crystal, space group, functional, atomic volume [A^3/atom]
Ca2Fe2TaN5, C2, r2SCAN meta-GGA, 13.5
Sc4Co3NiIn2, Amm2, r2SCAN meta-GGA, 17.3
rubidium lead trichloride (RbPbCl3), Cmcm, r2SCAN+rVV10, 31.0
Ta3W, P4/mmm, r2SCAN meta-GGA, 17.4
Cs2Sn2Se3, P213, rev-vdW-DF2, 36.6
ordered CuGa0.5Al0.5S2, I-4, r2SCAN meta-GGA, 18.5
CuTiO2, Pmma, r2SCAN+U, 11.6
Cu2O(SeO4), C2/c, r2SCAN meta-GGA, 11.6
CaIn2O2, P-3m1, r2SCAN meta-GGA, 17.1
VGaSi2, P-1, r2SCAN meta-GGA, 14.4
RuIrSn6, C2221, r2SCAN meta-GGA, 21.9
ScIn3S6, P21/m, r2SCAN+rVV10, 23.2
Sr4ZnFeN4, C2/m, r2SCAN meta-GGA, 20.2
SnP2S6, R3, r2SCAN meta-GGA, 24.0
MnCoB3, Cmcm, r2SCAN meta-GGA, 7.7
Mn3CoP3, Cmcm, r2SCAN+rVV10, 13.1